PET-OMat-S+D3(BJ) (machine-learned potential) gives C9H8BrNS in P-1 (at 0.5 GPa) (remark: doubtful: the cells may differ in a second way, such as a distortion that only some of them made, so their differences needn't come from the stated change) a volume of 10.4 Å3/atom. BLYP predicts that TiNi₆Pb in P4/mmm has an electronic density of states near the Fermi level (within about 0.2 eV) of 0.449 states/eV per atom. SOGGA11 predicts that Si8C2SnGe5 in Fmm2 (+0.75% shear strain between [100] and [010]) has an electronic density of states near the Fermi level (within about 0.4 eV) of 0.170 states/eV per atom. SevenNet-l3i5 (machine-learned potential) predicts that Sr₃RuFe₂O₉ in P4/mmm has a volume of 12.3 Å3/atom. GGA-PBEsol gives Ag₆TeO₆ in R3̄ (remark: doubtful: the gap is so narrow that the bands may be crossed or inverted) a calculated VBM–CBM gap of 0.11 eV. GGA-PBEsol predicts that Ta₂RuSi₂ in P4/mbm has a G_VRH of 132.4 GPa, an E_Hill of 333.9 GPa, a C11 of 418.9 GPa, a C12 of 172.8 GPa, a C13 of 146.4 GPa and a C33 of 342.8 GPa. AM05 gives Ta₄Co₃ in P6/mmm an electronic density of states near the Fermi level (within about 0.2 eV) of 0.985 states/eV per atom. OFR2 predicts that CoPtNi4 in C2/m has an electronic density of states near the Fermi level (within about 0.2 eV) of 1.093 states/eV per atom, a spin polarisation of the electronic states near the Fermi level of -70.63 % and a maximum local spin moment of 1.824 Bohr magnetons.